First-principles data

1. InAlCl6 in C2, sheet, 4 layers: rVV10 calculated smallest direct gap 3.513 eV